Calculated properties

Formula & Space group & Case & Theory & Remark & Quadrupole coupling eQVzz/h of ¹⁷O [MHz] & Net spin on the atom (in its Voronoi cell) [electrons] \\
\hline
IGZO & P2/m, No. 10 & nitrogen–vacancy defect pair (N(O)–V(Zn)), Ga and Zn ordered in rows, charge -2, spin 1/2, on the O site with 2 Ga and 2 Zn at a mean 2.03 Å, about Cs symmetry, nucleus: O with 2 Ga at 1.81 to 1.97 Å and 1 Zn at 1.91 Å, 2.84 Å from the atom with the most spin, mean of 2 alike & r²SCAN on HSE06 geometries & - & 4.16 & 0.022 \\
low quartz (silicon dioxide) & - & carbon interstitial defect (C(i)), charge +1, spin 1/2, about C1 symmetry, nucleus: O with 2 Si at 1.58 to 1.63 Å, 3.67 Å from the atom with the most spin & r²SCAN on HSE06 geometries & a lower, rearranged state exists & -4.53 & 0.019 \\